DFT results

[DFT (r2SCAN)] wurtzite GaN in P63mc, Sc on Ga's site next to Zn on Ga's site, charge -1, atom: N with 2 Ga at 1.90 Å, 1 Zn at 2.02 Å and 1 Sc at 2.03 Å, 2.0 Å from the defect: ground-state q_Bader(N) = -1.65 e, change in N Bader charge relative to the perfect crystal = -0.04 e
[DFT (r2SCAN)] aluminium nitride, nearest-neighbor Zr_Al–H_i pair, charge 0, atom: N with 3 Al at 1.86 to 1.91 Å and 1 Zr at 2.05 Å, 2.1 Å from the defect: ground-state q_Bader(N) = -2.18 e, change in N Bader charge relative to the perfect crystal = 0.22 e
[DFT (r2SCAN)] beta-trisilicon tetranitride in P63/m, #176, Rh_i defect, charge state -3 (remark: metastable, as the same atoms form a lower defect): average Bader charge of 2 N atoms 2.9 Å from the defect center = -2.29 e, Bader effective charge of an individual Si atom at a distance of 3.2 Å from the defect center = 3.07 e, average Bader charge of 2 N atoms 3.2 Å from the defect center = -2.32 e, Bader effective charge of an individual Si atom at a distance of 3.3 Å from the defect center = 3.07 e, Bader effective charge of an individual N atom at a distance of 4.1 Å from the defect center = -2.28 e, Bader effective charge of an individual N atom at a distance of 5.1 Å from the defect center = -2.31 e